tetragonal Rb$_{2}$CdBr$_{4}$ in #139 by DFT-PBEsol → elastic Debye temperature 131.4 K
orthorhombic Ga$_{4}$AlSb$_{5}$ in #44 by PET-OMat-S (machine-learned potential) → elastic Debye temperature 257.2 K
monoclinic NaTl$_{4}$Br$_{3}$I$_{2}$ in #12 by DFT-HSE06 → elastic Debye temperature 98.58 K
Sc3Ni6Zn2In in Immm by SevenNet-0 (machine-learned potential) → elastic Debye temperature 184.6 K
GaGeSb in P-3m1 by DFT-HSE06 → elastic Debye temperature 287.3 K
monoclinic Ca$_{4}$YScS$_{6}$ in #12 by DFT-PBEsol → elastic Debye temperature 473.6 K
KNa4CuO2Se in P4/mmm by DFT-PBEsol → elastic Debye temperature 303.4 K
orthorhombic TaRuN$_{2}$ in #51 by DFT-PBEsol → elastic Debye temperature 559.2 K
tetragonal MgGa$_{2}$SnN$_{4}$ in #121 by HSE12s → elastic Debye temperature 572.2 K
monoclinic platinum diarsenide in #15 by DFT (LDA) → elastic Debye temperature 292.6 K [experiment: PtAs2 (Pa-3): Debye temperature = 325 K (approximate)]
TaCuGa2 in P4/mmm by DFT-PBEsol → elastic Debye temperature 370.8 K
orthorhombic Co$_{4}$HfTiSi$_{4}$ in #65 by DFT-PBEsol → elastic Debye temperature 539.7 K